DFT results

| Crystal | Symmetry | Case | Theory | Remark | Result | observed |
|---|---|---|---|---|---|---|
| Heusler MnNi2Ge | Fm-3m | (110) surface, 4.1 Å film | DFT-PBE | - | avg. NN distance rNN 2.461 angstrom; height difference between the highest and lowest nuclei in the film 2.513 angstrom; shortest interatomic contact 2.453 angstrom | - |
| magnesium zinc oxide (MgZn2O3) | No. 44 | (010) slab, film 19.4 angstroms in thickness | DFT-PBEsol | - | avg. NN distance rNN 1.947 angstrom; height difference between the highest and lowest nuclei in the film 17.69 angstrom; shortest interatomic contact 1.853 angstrom | - |
| platinum palladium telluride (PtPdTe4) | No. 10 | neutral native Pt interstitial, relative to the pure elements, supercell of 24 atoms | DFT-PBE | doubtful: it includes the strain energy of another functional's geometry | formation energy E_f 0.89 eV | - |
| 4H-Ag(10-10) surface | - | film 7.6 angstroms in thickness | SCC-DFTB (tight binding) | - | average DOS within approximately ±0.2 eV of the Fermi level 0.365 states/eV per atom | - |
| Ti2CN | Pmm2 | O substituting for C, 12.5% O | DFT-r2SCAN | - | length of lattice vector a 2.690 angstrom; cell parameter along the b axis 2.959 angstrom; unit-cell parameter c 5.128 angstrom; ⟨d⟩ from the doped site to its 6 NNs 2.216 angstrom; lattice volume change on a per-atom basis -0.542 % | - |
| SnSTe | P3m1 | - | DFT (LDA) | - | average DOS within approximately ±0.2 eV of the Fermi level 0.347 states/eV per atom | - |
| Bi6Sb2Se7S5 | - | sheet | HSE06@PBE | - | theoretical band-gap energy 1.27 eV | - |
| cubic AlSb(110) surface | - | film 13.1 angstroms in thickness | DFT-PBEsol | - | electron affinity 4.28 eV | electron affinity 3.65 eV (single crystal, (110) face, photoelectric threshold minus gap) |
| intermetallic CuAl3(010) surface | No. 12 | film 8.4 angstroms in thickness | DFT-PBE | doubtful: the k-mesh, or the interpolation on it, may be too coarse | average DOS within approximately ±0.2 eV of the Fermi level 0.349 states/eV per atom | - |
| In2SbGa6Al3P12 | C2 | - | DFT-PBEsol | - | average DOS within approximately ±0.4 eV of the Fermi level 0.096 states/eV per atom | - |
| HfTi2N3 | P-3m1 | - | MACE-MPA-0 (machine-learned potential) | without LO-TO splitting | ω_max(Γ) 510 cm^-1 | - |
| SnPtS2Se2 | No. 6 | sheet, 3 layers thick | DFT-PBE | - | effective mass of electrons 0.93 m₀ | - |
| aluminum gallium arsenide (AlGaAs2) | No. 8 | (010) slab, film 6.0 angstroms in thickness | DFT-r2SCAN | doubtful: it includes the strain energy of another functional's geometry | γ_surf 0.75 J/m² | - |
| MgCdTe2 | P3m1 | neutral Mg vacancy, 36-atom cell, from the pure elements | DFT-PBEsol | - | formation energy E_f 3.73 eV | - |
| In2Ga2As3N | No. 6 | - | DFT-PBEsol | - | density 5.786 g/cm^3; avg. NN distance rNN 2.262 angstrom; length of lattice vector a 6.415 angstrom; cell parameter along the b axis 3.942 angstrom; unit-cell parameter c 6.899 angstrom; conventional-cell β 90.39 ° | - |
| CuPt-ordered In2PAs | - | substitutional Pb impurity at the In site (next to 1 As and 3 P), substitution level 1/14 | PBE0 | - | maximum site-projected spin moment 0.059 μB | - |
| intermetallic InGaBi2 | No. 137 | - | PW91 | doubtful | average DOS within approximately ±0.2 eV of the Fermi level 0.256 states/eV per atom | - |
| Co2NiSi6 | P-3m1 | (11-20) surface, 3.8 Å film | rev-vdW-DF2 | - | average DOS within approximately ±0.2 eV of the Fermi level 0.490 states/eV per atom | - |
| Ge3Hf3N8 | No. 5 | - | DFT (LDA) | - | effective mass of electrons 0.57 m₀ | - |
| K4SeTe | No. 166 | - | DFT-PBEsol | - | formation energy per atom -1.04 eV per atom | - |
| intermetallic AgIn | - | (100) film, ~12 Å slab cut parallel to {101} of the tetragonal parent structure, with Al occupying the outermost In sites | DFT-PBE | - | E_vac − EF 4.43 eV | - |
| Nb3CN2(001) surface | No. 71 | film 9.5 angstroms in thickness | DFT-PBEsol | doubtful: it includes the strain energy of another functional's geometry | γ_surf 2.09 J/m² | - |
| MgZnSSe(11-20) surface | No. 156 | film 10.1 angstroms in thickness | HSE06@PBE | - | theoretical band-gap energy 3.38 eV | - |
| Mg2SiO4 | No. 141 | - | DFT-PBEsol | - | length of lattice vector a 5.711 angstrom; unit-cell parameter c 8.076 angstrom | - |